Computed values

- Fe-Co-Al compound FeCoAl2 in P4/mmm, P4/mmm-ordered, unlike-pair fraction 67%: EAM (force field) energy measured from that of the P4/mmm ordering with an unlike-pair fraction of 33% -2.806 meV/atom